Calculated properties

Task: estimate the transition-state theory on RPBE//r2SCAN+rVV10 result for the reaction AsH3(g) → AsH2* + H* (dissociative adsorption) at the two atoms of one dimer (bare Ge and bare Ge) on clean Ge(001)-(2×1) surface (2.56 nm² cell) (remark: r2SCAN+rVV10 missed its lab check on barriers).
Answer: log10 r (r in s⁻¹ per free site), from the gas phase at 1 Torr and 300 °C -2.4, log10 r (r in s⁻¹ per free site), from the gas phase at 1 Torr and 400 °C -1.7 and log10 r (r in s⁻¹ per free site), from the gas phase at 1 Torr and 500 °C -1.2

Task: estimate the transition-state theory on rev-vdW-DF2//r2SCAN+rVV10 result for the etch step (*O)3SiF + CH2F2(g) → (*O)2SiF2 + *OCH2F (CH2F2 breaking the Si-O back bond) on amorphous SiO2 with 4.1 OH per nm² (at the Si that starts bonded to F at 1.58, O at 1.60, O at 1.61 and O at 1.63 Å, whose 1.63 Å bond breaks, 1.45 nm² cell) (remark: r2SCAN+rVV10 missed its lab check on barriers; a lower path may exist; one patch of a glass that a learned potential made; one site of one small amorphous model; the reference surface relaxed to a lower form; the surface is metastable, as it has a lower form).
Answer: log₁₀ of the barrier-crossing rate (s⁻¹ per free site) from the gas phase at 25 °C and 1 Torr -32.4, log₁₀ of the barrier-crossing rate (s⁻¹ per free site) from the gas phase at 250 °C and 1 Torr -17.6, log₁₀ of the barrier-crossing rate (s⁻¹ per free site) from the gas phase at 600 °C and 1 Torr -9.5, log10(k/s⁻¹) for barrier crossing from the adsorbed state at 25 °C -27.4, log10(k/s⁻¹) for barrier crossing from the adsorbed state at 250 °C -10.4 and log10(k/s⁻¹) for barrier crossing from the adsorbed state at 600 °C -1.4

Task: estimate the transition-state theory on RPBE//r2SCAN+rVV10 result for the reaction SiCl2(g) + H* → SiHCl2* (insertion in a surface bond) at a surface Si atom that is rebonded to a step on H-covered Si(001)-2×1 with rebonded SB steps (4.73 nm² cell) (remark: not checked against measurements).
Answer: log10 r (r in s⁻¹ per free site), from the gas phase at 1 Torr and 400 °C -3.1, log10 r (r in s⁻¹ per free site), from the gas phase at 1 Torr and 600 °C -2.0, log10 r (r in s⁻¹ per free site), from the gas phase at 1 Torr and 800 °C -1.3 and log10 r (r in s⁻¹ per free site), from the gas phase at 1 Torr and 1000 °C -0.8

Q: What does transition-state theory on RPBE//r2SCAN+rVV10 give for the reaction Si2H6(g) → SiH3* + SiH3* (dissociative adsorption; SiH3 goes to the Si atom and SiH3 to the Ge atom) at two neighbouring rebonded atoms at a step's foot (bare Si and bare Ge) on otherwise H-passivated Si(001)-2×1 surface with rebonded SB steps (4.73 nm² cell) (remark: r2SCAN+rVV10 missed its lab check on barriers)?
A: The log10 r (r in s⁻¹ per free site), from the gas phase at 1 Torr and 400 °C is -2.2, the log10 r (r in s⁻¹ per free site), from the gas phase at 1 Torr and 600 °C is -1.2, the log10 r (r in s⁻¹ per free site), from the gas phase at 1 Torr and 800 °C is -0.5 and the log10 r (r in s⁻¹ per free site), from the gas phase at 1 Torr and 1000 °C is 0.0.